Simulation summary

formula & space group & case & method & remark & electron effective mass m* [m₀] \\
\hline
MgAl2S4 & R-3m & sheet, 1 layer & r2SCAN+D4 & - & 0.35 \\
tetragonal Ca2O6ScV & #87 & - & PBEsol & - & 0.94 \\
orthorhombic ordered W0.5Mo0.5O3 & #35 & - & PBEsol & doubtful & 0.42 \\
rhombohedral GaInO3 & #155 & - & PBE & - & 0.16 \\
monoclinic ordered Sn0.5Si0.25Ge0.25O2 & #6 & - & PBE & - & 0.19 \\
Sc2AlInN4 & Cm & - & r2SCAN+D3(BJ) & - & 0.53 \\
orthorhombic I2Pb & #64 & two-dimensional crystal, number of layers: 2 & rSCAN & - & 0.27 \\
rhombohedral InSSe2Y & #160 & two-dimensional crystal, number of layers: 1 & PBE+D3(BJ) & - & 0.46 \\
rhombohedral ordered AlAs0.375P0.125Sb0.5 & #160 & - & PBE+D3(BJ) & - & 0.13 \\
β-GaS & P63/mmc & sheet, 1 layer & revPBE+D3(BJ) & doubtful & 0.56 \\
ilmenite-type MgO3Sn & #148 & - & WC & - & 0.28 \\
monoclinic GeMgO3 & #12 & - & PBEsol & - & 0.34 \\
rhombohedral ordered Mg0.375Hg0.125Zn0.5S & #160 & - & r2SCAN & - & 0.20 \\
rhombohedral SbScSe2Te & #160 & - & LDA & - & 0.58 \\
monoclinic Ge6Si5Sn & #6 & - & PBEsol & doubtful: the gap is so narrow that the bands may be inverted & 0.27 \\
alpha-O2Pt & #164 & two-dimensional crystal, number of layers: 1 & PBEsol & - & 1.38 \\
CdCl6Ge & - & two-dimensional crystal & PBEsol & - & 4.35 \\
monoclinic ordered Al0.625In0.375P0.75As0.25 & #5 & - & PBE & - & 0.39 \\
Sc2In2AlN5 & Imm2 & - & PBEsol & - & 0.37 \\
monoclinic ordered SnPtS1.5Se2.5 & #6 & - & rVV10 & doubtful & 0.86 \\
trigonal F6GeKRb & #156 & - & PBE & - & 0.67 \\
rhombohedral ordered Mg0.5Zn0.5SiO3 & #146 & - & PBE+D3 & - & 0.36 \\
rhombohedral GeSb2SeTe3 & #160 & - & r2SCAN+rVV10 & doubtful & 0.13 \\
β-H2NiO2 & - & two-dimensional crystal, number of layers: 3 & rev-vdW-DF2 & - & 0.80 \\